crystal, space group, system, method, remark, formation energy [eV]
Al₅Mo, "P1̄, no. 2", "neutral missing Mo atom, 36-atom cell, Mo-rich", DFT (PBEsol), doubtful: it includes the strain energy of another functional's geometry, 3.05